DFT results

Calculations on RhCu2Al4 (Cmmm) with optB86b-vdW yield a calculated band gap E$_g$ of 0.00 eV.

With r²SCAN, we obtain for ordered Hg$_{0.5}$Cd$_{0.5}$S$_{0.5}$Se$_{0.5}$ (P3m1) (on the lattice of HgZnSSe) a calculated band gap E$_g$ of 0.39 eV.